Calculated properties

Compound; Space group; Method; Volume per atom [Å^3/atom]
In2Al4AsP3Sb2; C2; HSE06; 25.2
Bi2S6Sr; P-31m; SevenNet-l3i5 (machine-learned potential); 28.4